Calculated properties

With r2SCAN+rVV10, we obtain for R$\bar{3}$m Al$_{4}$C$_{3}$ (0001) with a P3$_{1}$21 BaZnO$_{2}$ (10$\bar{1}$0) overlayer a W$_{sep}$ of 1.82 J/m2, a minimum atom–atom distance between film and substrate of 1.84 Å and a potential step due to the interface dipole of 0.0113 eV.
With r2SCAN+rVV10, we obtain for I4$_{1}$/amd TiO$_{2}$ (101) with a C2/m SrBi$_{2}$O$_{4}$ (100) overlayer a W$_{sep}$ of 0.571 J/m2, a minimum atom–atom distance between film and substrate of 1.87 Å and a potential step due to the interface dipole of -2.23 eV.
Calculations on I$\bar{4}$2m Zr$_{3}$GeO$_{8}$ (001) with a Pnma Sr$_{2}$Ge (100) overlayer with r2SCAN+rVV10 yield a W$_{sep}$ of 1.00 J/m2, a minimum atom–atom distance between film and substrate of 2.40 Å and a potential step due to the interface dipole of -1.33 eV.
With r2SCAN+rVV10, we obtain for F$\bar{4}$3m GaN (100) with a R$\bar{3}$m Ca$_{2}$AsI (10$\bar{1}$4) overlayer a W$_{sep}$ of 1.90 J/m2, a minimum atom–atom distance between film and substrate of 2.27 Å and a potential step due to the interface dipole of 0.509 eV.